Computed values

Formula; System; Theory; Remark; Result
bare Rh(111) surface; "surface Rh atom (bonded to 9 Rh, and to Cl and Mo of the adsorbate; 0.2 Å above the adsorbate-free surface's top heavy atom; one of 2 alike) beside intact adsorbed MoCl5, coverage 1.01 per nm²"; r2SCAN on r2SCAN+rVV10 geometries; includes a rearrangement of the slab; "Bader charge of Rh (ground state) 0.03 e; Bader charge of Rh (with the core hole, counting its charge) -0.08 e"
interstitial Rh in amorphous Si₄O₅N₂; charge +1, mean over cells' lowest sites; r²SCAN; a learned potential made the glass; "Bader charge of Rh 0.39 e; net spin moment 1 μB"